{"compound": "Al₄Nb₂Sc (321) surface", "space_group": "I4/mmm", "method": "DFT (PBEsol)", "electron work function [eV]": 4.10}
{"compound": "PdV", "space_group": "P4/mmm", "method": "DFT (PBEsol)", "shear modulus [GPa]": 108, "Young's modulus (Y) [GPa]": 279}
{"compound": "Si₃As₄ (100) surface", "space_group": "P4̄3m", "method": "band alignment (HSE06, as a correction to r2SCAN+rVV10)", "HSE06 carrier barrier min(ΔEc, ΔEv) from Si [eV]": -0.21, "HSE06 hole barrier Φh from Si at the lowest-energy surface [eV]": -0.21, "HSE06 electron injection barrier from silicon at the most stable face [eV]": -0.03}
{"compound": "CdPd₂Y₅", "space_group": "I4/mcm", "method": "r2SCAN meta-GGA", "remark": "the magnetic order is undecided", "maximum magnetic moment on an individual atom [μ_B]": 0.07, "saturation magnetization [T]": 0.04, "abs(P(EF)) [%]": 3, "energetic preference for ferromagnetism over the lowest-lying alternative ordering [meV per magnetic atom]": 4}
{"compound": "Tl₂Pd₃Se₂ (0001) surface", "space_group": "R3̄m", "method": "RPA, on RPBE's structures", "remark": "relaxed again to a volume 11% larger than its try's", "ΔE_ads of OH at the RPA level [eV]": 0.84, "ΔE_O* (RPA) [eV]": 2.03, "RPA adsorption energy of O relative to that of OH [eV]": 1.19}
{"compound": "HfCa₂O₄", "space_group": "Pbam", "method": "r2SCAN meta-GGA", "energy to create one oxygen vacancy on a crystal facet [eV]": 6.27}
{"compound": "Cs4SrH6", "space_group": "R-3c", "system": "(11-20) surface", "method": "r2SCAN meta-GGA", "surface formation energy [J/m²]": 0.16}
{"compound": "Nb₂₄ScLa₇O₇₂", "space_group": "P1", "system": "spin polarization neglected", "method": "r2SCAN meta-GGA", "average volume per atom [Å³ per atom]": 13.9}
{"compound": "wurtzite zinc(II) oxide", "method": "the study of doping limits (r2SCAN, against HSE06's band edges)", "p-type pinning energy relative to the VBM [eV]": 0.03}
{"compound": "breithauptite (nickel monoantimonide)", "space_group": "P6₃/mmc", "system": "(213̄1) surface plane, spin polarization neglected", "method": "r2SCAN meta-GGA", "surface formation energy [J/m²]": 1.01}
{"compound": "tungsten digermanide (001) surface", "space_group": "I4/mmm", "system": "slab: large", "method": "r2SCAN meta-GGA", "adsorption energy E_ads of H at the r2SCAN level [eV]": -0.25, "adsorption energy E_ads of N at the r2SCAN level [eV]": -0.82, "r²SCAN adsorption energy difference ΔE_H* − ΔE_N* [eV]": 0.569}
{"compound": "MnCuSm₂O₆ (010) surface", "space_group": "P2₁/c", "method": "the study of adsorption in HSE06 (starting from r2SCAN's structures)", "energy of adsorption of OH from the Heyd–Scuseria–Ernzerhof (HSE06) functional [eV]": 0.68}
{"compound": "AlRh₅Ti₂", "space_group": "Pbam", "system": "dilute Mn impurity", "method": "r2SCAN meta-GGA", "enthalpy of solution of Mn [eV]": -0.40, "solution enthalpy ΔH_sol of Mn at the solid solubility limit [eV]": 0.30, "ΔV_rel(Mn) [Å³]": 1.1}
{"compound": "sodium tetrabromogallate", "space_group": "Pnma", "method": "r2SCAN+rVV10", "mass density [g/cm^3]": 3.69, "energy relative to the most stable decomposition products [meV atom⁻¹]": -40, "cohesive energy [eV per atom]": 2.93}
{"compound": "IrIn₇Hg₁₆Ag₈Se₃₂", "space_group": "P1", "method": "r2SCAN+rVV10", "net magnetization [μ_B/atom]": 0.00}
{"compound": "Ga₂HgSe₂", "space_group": "R3̄m", "method": "HSE06 hybrid DFT", "calculated min. direct gap [eV]": 1.73, "calculated band gap including spin-orbit coupling [eV]": 1.69}